DFT results

| crystal | symmetry | case | functional | result |
|---|---|---|---|---|
| monoclinic Ca<sub>2</sub>I<sub>3</sub>Br | C2/m | - | r2SCAN | energy relative to the composition-weighted average of CaBr<sub>2</sub> and CaI<sub>2</sub> in their Pnnm forms 8.663 meV per atom |
| MgSn2O3 | P21/m | - | HSE06@PBE | calculated minimum vertical band gap 1.922 eV |
| monoclinic Ni-Ga compound Ni<sub>3</sub>Ga<sub>4</sub>(001) surface | C2/m | 13.7-Å-thick slab | r2SCAN+rVV10 | near-Fermi-level density of states (DOS, window half-width ≈ 0.2 eV) 0.465 states/eV per atom |
| orthorhombic InGaAlP<sub>3</sub> (indium gallium aluminum phosphide) | C222<sub>1</sub> | - | HSE06@PBE | calculated minimum vertical band gap 2.239 eV |